At the an optimally tuned hybrid (PBE-based) level, gamma-lithium orthothiophosphate shows a min. direct gap minus E<sub>g</sub> (optimally tuned hybrid DFT) of 0.00 eV, an optimally tuned α<sub>SR</sub> of 37.0 % and a Wannier function spread (tuning orbital) of 3.12 Å².
At the r²SCAN level, Sr<sub>6</sub>In<sub>2</sub>N (Fm-3m) shows a formation enthalpy of -0.53 eV atom⁻¹.